Simulation summary

Within r2SCAN+rVV10, 4H-type CdSnO3 (P31c structure at its equilibrium lattice parameters) (remark: not checked against measurements; the 4H hexagonal cell's phonons weren't tested) is found to have a mean bond distance around Cd of 2.258 Å, a CN_eff(Cd) of 4.7, a mean bond distance around Sn of 2.072 Å and a CN_eff(Sn) of 5.9. Within r2SCAN+rVV10, the 180° domain wall parallel to (10-10) in CdS (wurtzite, P6_3mc) (zigzag domain wall with the IDB* atomic structure) is found to have a mean bond length dav of Cd away from the domain wall of 2.534 Å, a mean Cd bond length at the domain wall of 2.533 Å and a d_mean(Cd) at the domain-wall-motion transition state of 2.518 Å.